a-SiO2 (4.1 OH/nm²), H2 adsorbed on a full inhibitor layer of HCOOH (bound by HCOOH + OH* → CHO2* + H2O; 4.1 per nm²), A = 1.45 nm², P = 10 Pa
functional: transition-state theory on r2SCAN+rVV10
remark: this method missed its lab check on layers' densities and losses; one patch of a glass that a learned potential made; the slab has a lower form
log₁₀ of the equilibrium fractional surface coverage of the undissociated molecule at 250 °C, reactions excluded: -7.7